* Cu2CoO3 (Pmmn): GGA-PBEsol (remark: doubtful) reflectance R at λ = 589 nm 37.58 %, real part of the complex refractive index at 589 nm 2.152, 589 nm extinction coefficient 1.964, real part of the complex refractive index at 193 nm 1.810, 193 nm extinction coefficient 1.236